{"compound": "ordered In₀.₂₅Al₀.₇₅P", "space_group": "No. 215", "system": "nitrogen at an interstitial site, alloy with an ordered atomic arrangement", "method": "DD-RSH-CAM", "minimum N–P interatomic distance in charge state +2 [angstrom]": 1.65, "minimum N–P interatomic distance in charge state +1 [angstrom]": 1.74, "minimum N–P interatomic distance in charge state 0 [angstrom]": 1.66, "minimum N–P interatomic distance in charge state -1 [angstrom]": 1.71}